We ran PBEsol on r²SCAN geometries on indium on a gallium site at a coherent twin boundary (CTB) on (111) in gallium(III) antimonide in F-43m (rotational twin, defect charge q = 0) (remark: not checked against measurements) and found that its segregation energy (on the site nearest the fault plane, negative if bound) is -0.019 eV.
When the gas-phase reaction TiCl4 + Si(CH3)(OSiH3)3 → Ti(CH3)Cl3 + SiCl(OSiH3)3 (second reactant: a molecular model of a methyl; surface modeled: a low-k organosilicate) is calculated with ωB97M-V//ωB97X-D3(BJ) (remark: another of the model's groups binds in the highest saddle, which may lie too low), the Eckart tunneling factor at the highest transition state (100 °C) is 1, the Eckart tunneling factor at the highest transition state (200 °C) is 1, the Eckart tunneling factor at the highest transition state (300 °C) is 1 and the Eckart tunneling factor at the highest transition state (400 °C) is 1.
We ran RPBE//rev-vdW-DF2 on Ti(CH3CH(CH3)O)3(CH3C(CH3)O) adsorbed on Si-terminated C49-TiSi2(021) (axes a < c < b) (remark: the same calculation in rev-vdW-DF2 missed its lab check) and found that its formation energy (against Ti(s), CH4(g), H2O(g) and H2(g)) is 7.41 eV.
We ran r²SCAN+rVV10 on layered hexagonal (held flat) Al0.67Sc0.33N with Ga on 8.33% of the cation sites (clamped to the wurtzite phase's (0001) plane at -1% biaxial strain, one quasi-random Al28Sc16Ga4N48 cell) (remark: not checked against measurements) and found that its lattice constant a is 3.233 Å and its lattice constant c is 4.577 Å.
We ran r2SCAN on a Ga atom (bonded to 4 O; 2.36 Å from the defect) at an O vacancy holding two H (charge +2; as one H on metal and a hydroxyl; the missing O was bonded to 1 In, 1 Ga and 2 Zn; nearest metals Ga at 1.8 Å, In at 2.1 Å, Zn at 2.4 Å, Zn at 2.5 Å and In at 3.5 Å) in amorphous InGaZnO4 (cooled at 270 K/ps) (remark: such values missed their lab check; a learned potential made the glass; the sign means little, as η is near 1) and found that its quadrupole coupling C_Q of ⁷¹Ga is -11.8 MHz and its field-gradient asymmetry η is 0.97.
We ran LDA on r²SCAN+rVV10 geometries on a free-standing (110) film of 8 cation layers cut from monoclinic (P21/c) HfO2 (with 3 NH3 taken up on each face per 38 Å² cell) (remark: not checked against measurements) and found that its surface energy (mean of both faces, relative to the crystal and free NH3 at 0 K) is 0.01 J/m2, its energy relative to the bulk monoclinic (P21/c) phase and free NH3 at 0 K is 3.5 meV per cation and its energy change from the bare film (per NH3 taken up, negative if favorable) is -1.345 eV.
We ran r²SCAN + T-matrix and Boltzmann transport on Sn_Ga in zinc-blende gallium(III) arsenide (charge +1, defect conc. 1E20 cm-3, w/o free-carrier scattering) (remark: this method missed its lab check on dopants that give free carriers; the defect's scattering is probably a little low) and found that its reduction of the lattice thermal conductivity at 300 K is 18 % and its added thermal resistivity at 300 K is 5.3 m K/kW.
We ran harmonic transition-state theory on optB88-vdW//rev-vdW-DF2 on the reaction HCl* + O* → OH* + Cl* on Mo(111) (remark: the same calculation in rev-vdW-DF2 missed its lab check on barriers; no saddle, as the path falls straight to the products; a reactant or product has no intact minimum) and found that its log10 of the backward rate constant in s⁻¹ (300 °C, per site at unit coverages) is -1.1.
We ran optB88-vdW//rev-vdW-DF2 on the reaction Ru(acac)* + O* → Ru* + CH3C(O)2CHC(CH3)O* on Ru(0001) (acac: acetylacetonate) (remark: the same calculation in rev-vdW-DF2 missed its lab check; the saddle is only one stage's, and another may be higher; DFT didn't follow the whole path) and found that its activation barrier from the separately adsorbed reactants is 1.77 eV.
When a pair of neutral Mn and Se atoms in vacuum (state: lowest found, energy reference: free atoms) is calculated with scalar-relativistic MP2 (remark: not checked against measurements; less sure, as one determinant describes the pair poorly), the interaction energy (1.1 Å apart) is 65.54 eV.
When the v_Zn-Ga_Zn complex in zincite (zinc(II) oxide) (q = 0, S = 1/2, approximately C1 symmetry) is calculated with PBEsol on HSE06 geometries, the net spin on all the Ga atoms is 0.00 electrons, the net spin on all the O atoms is 0.87 electrons and the net spin on all the Zn atoms is 0.13 electrons.
When a short-circuited V(001)/BaTiO3(001)/V(001) capacitor with a tetragonal P4mm film (17 cation-containing layers, TiO2 facing the electrodes, body-centred cubic V strained into registry with the film, atomically abrupt, monodomain) is calculated with spin-polarized r²SCAN+rVV10 on geometries relaxed without spin (remark: the same calculation in r2SCAN+rVV10 missed its lab check; the electrode is strained by up to 5.9%; carriers spilled into the film in r2SCAN+rVV10, so barriers and fields reflect a pinned band edge, not the interface; includes any change in the interface's bonding), the change in the electron barrier on polarization switching (pointing away from the electrode minus toward it) is 0.22 eV.